Simulation summary

atomic Ir bound to the oxygen-modified Ir(111) surface (5.8 O adatoms per nm²), simulation cell of 1.03 nm² in the surface plane | optB88-vdW//rev-vdW-DF2 (remark: the same calculation in rev-vdW-DF2 missed its lab check on clean surfaces) | ΔE_form vs. Ir(s): 1.38 eV | ΔΔE_ads vs. clean surface (positive = weaker binding): -0.35 eV
amorphous SiO2 surface bearing 4.1 OH groups per nm², reaction [C5H9O2]* + MoCl5 → Cl* + [C5H9O2]MoCl4 at a full inhibitor layer of pivalic acid (bound by tBuCOOH + OH* → C5H9O2* + H2O; 2.8 per nm²), less one molecule per cell,, 1.45 nm² slab cell, gas phase at 10 Pa | transition-state theory on optB88-vdW//r²SCAN+rVV10 (remark: not checked against measurements; a higher saddle may lie on the way; an unconfirmed saddle; one patch of a glass that a learned potential made; the slab has a lower form; with estimated vibrations) | decadic logarithm of the rate coefficient in s⁻¹ for reaction out of the adsorbed state at 400 °C: -4.6
gaseous Hf(OMe)4(NHMe2), name: (dimethylamine)tetramethoxohafnium | ωB97M-V//ωB97X-D3(BJ) | proportion of O 2p character in the vertically ionised molecular orbital: 79 % | proportion of H 1s character in the vertically ionised molecular orbital: 14 % | proportion of C 2p character in the vertically ionised molecular orbital: 5 % | RMS radius of the orbital vacated by vertical ionization: 2.4 angstrom
gas-phase reaction Y(NEt2)3 + H2O → Y(NEt2)2(OH) + HNEt2 | CCSD(T)//PBE0-D3(BJ) (remark: not checked against measurements) | ΔH_298K for the reaction: -62.0 kJ/mol
hydroxylated m-ZrO2(-111) with 4.5 × 10¹⁴ bridging OH/cm², reaction O-[C3H9Si]* + MoO2Cl2 → O-MoO2Cl* + [C3H9Si]Cl at a full inhibitor layer of (dimethylamino)trimethylsilane (bound by SiMe3(NMe2) + H* → SiC3H9* + C2H7N; 3.0 per nm²), 1.33 nm² slab cell, gas phase at 10 Pa | transition-state theory on ωB97M-V//r²SCAN+rVV10 (remark: not checked against measurements; from a constrained structure, not a true saddle; the top may be a constrained point on the way into the layer; with estimated vibrations) | log10 of the site-normalised net rate (s⁻¹) at 250 °C, parallel reactions not considered: -8.3 | log10 of the site-normalised net rate (s⁻¹) at 400 °C, parallel reactions not considered: -6.9 | log10 of the site-normalised net rate (s⁻¹) at 550 °C, parallel reactions not considered: -6.0
bcc Mo bicrystal with Zn at its Σ3 (110) twist boundary, segregation site: most open Mo, boundary area per solute atom = 0.84 nm² | r2SCAN (remark: this method missed its lab check) | solute segregation energy, referenced to a substitutional site in bulk Mo (negative values favour segregation): 0.08 eV
a-InGaZnO (In:Ga:Zn = 2:3:1), O atom (bonded to 1 In and 2 Ga; 3.19 Å from the defect) at an O vacancy (charge 0; the missing O was bonded to 1 In and 2 Ga; nearest metals Ga at 1.4 Å, Ga at 1.7 Å, In at 2.3 Å, Ga at 3.5 Å and Zn at 3.6 Å) | r2SCAN (remark: such values missed their lab check; a learned potential made the glass) | ¹⁷O quadrupolar coupling constant C_Q: 6.06 MHz | quadrupolar asymmetry parameter ηQ: 0.21
bare α-Al2O3(0001), reaction AlMe3 → AlMe2* + Me* (dissociative adsorption), periodic cell with a 1.37 nm² cross section | r²SCAN+rVV10 (remark: not checked against measurements; the path is probably at a poor site) | reaction energy relative to the separated reactants: -2.88 eV